Simulation summary

r²SCAN run on Ti3W6AlTa2 [Imm2] finished: cell volume per atom = 16 Å^3/atom
r2SCAN+SOC run on NbTi2Si2 [P4/mbm], [110] axis strained uniaxially by +1.5% finished: cell volume per atom = 15 Å^3/atom
PET-OMAD-S (machine-learned potential) run on ScNb2B6 [P6/mmm] finished: single-crystal elastic constant C44 = 228.1 GPa, Poisson's ratio ν_H in the Hill approximation = 0.168, polycrystalline P-wave velocity = 9.207 km s⁻¹, v_t (polycrystal) = 5.818 km s⁻¹, θ_D from elastic constants = 909.2 K
r²SCAN run on MgZn2Hg2Te5 [Imm2] finished: CBM effective mass = 0.08 m_e